First-principles data

Formula  Space group  Case  Method  Remark  Result
Ti2Nb2C3  C2/m  -  r²SCAN  -  bulk elastic modulus 220 GPa
trigonal HgSb$_{2}$  P-3m1  C in an interstitial position ($\mathrm{C_{i}}$)  r2SCAN+rVV10  sensitive to the k-mesh  binding energy E$_{b}$ of one inserted C atom -3.18 eV
tetragonal Al$_{2}$CS  I-42d  substitutional Be on the Al site ($\mathrm{Be_{Al}}$)  r2SCAN, against HSE06's band edges  -  depth of the deepest CTL from the closest band edge 0.71 eV; acceptor charge transition level referenced to the VBM 0.71 eV; classical carrier capture barrier ΔE$_{b}$ 0.84 eV; acceptor-related emission peak energy 1.31 eV
Ba7Sr8PrO16  R-3m  (10-14) surface  r²SCAN  -  surface energy per unit area 0.5 J/m2